First-principles data

We ran SevenNet-0 (machine-learned potential) on Hf2TiC3 [Immm] and found that its volume is 12 Å³/atom.
When a (11-20) film of TaN (about 7 Å thick, with V for the outermost Ta) is calculated with r²SCAN, the work function is 4.0 eV.
When the (11-20) surface of VNbCN [P3m1] (4.3 Å film) is calculated with PBE (remark: doubtful: it includes the strain energy of another functional's geometry), the surface energy is 2.8 J/m2.
When the (100) surface of Cr2Tl [I4/mmm] (4.5 Å film) is calculated with PBEsol (remark: doubtful), the mean distance to the nearest neighbour is 2.343 Å, the distance between the film's outermost nuclei is 4.612 Å and the shortest distance between two atoms is 1.948 Å.
We ran MACE-MPA-0 (machine-learned potential) on a neutral Ge vacancy (V_Ge) in SiGe [P63/mmc, No. 194] (32-atom host supercell, Ge-rich regime) and found that its formation energy is 2.6 eV.
When an isolated sheet of Bi3SbTe6 is calculated with PBE+D3 (remark: doubtful), the electron affinity is 4.4 eV.
When Sn2Ge2Se2TeS [Pm] is calculated with rVV10, the hole mass (harmonic mean over directions) is 0.294 m_e, the shear modulus (Hill average) is 15.34 GPa, the Young's modulus (Hill average) is 38.82 GPa, the highest zone-centre vibration of the computed cell is 271.5 cm⁻¹, the energy of mixing from SnGeSeTe and SnGeSeS in the Pm structure is 23.75 meV/atom and the Poisson's ratio (Hill average) is 0.265.
We ran r²SCAN on a neutral Nb vacancy (V_Nb) in NbTiSi4 [Amm2, No. 38] (relative to the pure elements, supercell of 30 atoms) (remark: doubtful: it includes the strain energy of another functional's geometry) and found that its formation energy is 2.0 eV.
When a RuLuB4(010) slab [Pbam, No. 55] (slab thickness = 11.4 Å) is calculated with r²SCAN, the calculated band gap is 0.0 eV.
When CdZn3Mg2O6 [Cm, No. 8] is calculated with r²SCAN, the mean electron effective mass is 0.24 m_e.
We ran LDA on a chalcopyrite MgSiP2(110) slab [I-42d, No. 122] (slab thickness = 12.2 Å) and found that its electron affinity is 4.5 eV.
When an isolated sheet of CdI2-type HfS2 (number of layers: 1) is calculated with PBE, the hole mass (harmonic mean over directions) is 0.252 m_e.
When a neutral Al vacancy (V_Al) in 211 MAX phase AlNb2C (32 atoms per supercell) is calculated with PBEsol, the density of states within about 0.4 eV of the Fermi level is 0.460 states/eV per atom.
When a Cl substitutional on O (Cl_O) in cubic Gd2O3 (1 in every 24 substituted) is calculated with r²SCAN+D4 (remark: doubtful: it includes the strain energy of another functional's geometry), the substitution energy is 3.9 eV.
When a neutral Mg-on-Sn antisite (site 1 of 3) in MgSnO2 [Pm] (24-atom cell, from the pure elements) is calculated with PBEsol+D3 (remark: doubtful: it includes the strain energy of another functional's geometry), the formation energy is -1.9 eV.
When a neutral Ge antisite on the Se site (Ge_Se) in a sheet of GeSb2SeTe3 (relative to the pure elements, supercell of 28 atoms) is calculated with MACE-MPA-0 (machine-learned potential), the formation energy is 1.4 eV.
When a (001) film of GaAl2 (about 9 Å thick ({111} on the underlying cubic axes)) is calculated with WC, the density of states within about 0.2 eV of the Fermi level is 0.442 states/eV per atom.
We ran PBEsol on an Y substitutional on La (Y_La) in rhombohedral perovskite AlLaO3 (1 in every 8 substituted) and found that its lattice constant a is 5.345 Å, its lattice constant c is 13.00 Å, its mean distance from the doped site to its 12 nearest neighbours is 2.636 Å and its change in volume per atom is -0.706 %.
We ran PBEsol on Zr2Hf3N5 [Immm, No. 71] and found that its lowest optical phonon at the zone centre (negative if imaginary) is 103.6 cm⁻¹.
We ran PBEsol on Cd2TeSe [P4/mmm] and found that its density is 7.223 g/cm³, its mean distance to the nearest neighbour is 2.915 Å, its mean distance from Te to its 6 nearest neighbours is 2.916 Å and its mean distance from Se to its 6 nearest neighbours is 2.916 Å.
When a neutral Al antisite on the Ga site (Al_Ga) in Ga2BAl3N6 [P31m, No. 157] (36 atoms per supercell) is calculated with PBE, the calculated widest gap near the Fermi level is 3.592 eV and the calculated gap between filled and empty levels is 3.592 eV.
We ran HSE06 on an anti-K2NiF4-type Ca4As2O(100) slab (slab thickness = 9.0 Å) and found that its calculated band gap is 1.1 eV.
When an Al3Cu(010) slab [C2/m, No. 12] (slab thickness = 8.4 Å) is calculated with PET-OMat-S (machine-learned potential), the surface energy is 1.0 J/m2.
When a neutral Ga vacancy (V_Ga) (site 4 of 4) in AlGa4As5 [Cm, No. 8] (relative to the pure elements, supercell of 30 atoms) is calculated with PET-OMAD-S (machine-learned potential), the formation energy is 3.2 eV.